When an O dangling bond (backed by one Si) near the interface of SiO2 on Si0.75Ge0.25(001) strained to Si (5.3 Å into the amorphous SiO2 from interface 1, total charge 0, reaction: O-H + H′2 → O-H′ + HH′) is calculated with HSE06 hybrid DFT (remark: one path at one site in one model; the products have a lower arrangement; this method missed its lab check), the final-state energy E_FS measured from the neutral passivated site and gas-phase H2 at infinite separation is 0.08 eV.

We ran HISS on a near-interface As dangling bond backed by Al, Ga and In (one each) in an Al2O3 on As-terminated In0.5Ga0.5As(001) stack (1.0 Å into the In0.5Ga0.5As from interface 2, the lower As-terminated (001) face of In0.5Ga0.5As against Al2O3, total charge 0, reaction: As-H + H′2 → As-H′ + HH′) (remark: one path at one site in one model; an end point may not be fully relaxed; the path dips below its end; not checked against measurements) and found that its final-state energy E_FS measured from the neutral passivated site and gas-phase H2 at infinite separation is 0.28 eV.

When an N dangling bond (backed by two Si) near the interface of Si3N4 on the polar faces of GaN (2.4 Å into the amorphous Si3N4 from interface 2, the N face, (000-1), of GaN against Si3N4, total charge 0, reaction: N-H + H′2 → N-H′ + HH′) is calculated with HISS (remark: one path at one site in one model; an end point may not be fully relaxed; not checked against measurements), the final-state energy E_FS measured from the neutral passivated site and gas-phase H2 at infinite separation is 0.34 eV.

We ran HSE06 hybrid DFT on a threefold-coordinated N with a dangling bond (bonded to two Si and one Ga) near Si3N4/Al0.25Ga0.75N interfaces on polar Al0.25Ga0.75N faces (1.1 Å into the amorphous Si3N4 from interface 1, the metal face, (0001), of Al0.25Ga0.75N against Si3N4, total charge 0, reaction: N-H + H′2 → N-H′ + HH′) (remark: one path at one site in one model; an end point may not be fully relaxed; not checked against measurements) and found that its final-state energy E_FS measured from the neutral passivated site and gas-phase H2 at infinite separation is 1.76 eV.